Simulation summary

CaBi2SiO6 (Cc, No. 9) | r2SCAN meta-GGA | volume per atom: 14 A^3/atom
MnInAl2 (P4/nmm, No. 129) | r2SCAN meta-GGA (remark: the magnetic order is undecided) | maximum local magnetic moment: 2.63 Bohr magnetons | volume magnetization μ0M: 0.00 T | magnitude of the spin polarisation P at the Fermi energy: 0.00 % | energy gain of the FM state over the most stable alternative spin configuration: -2.1 meV per magnetic atom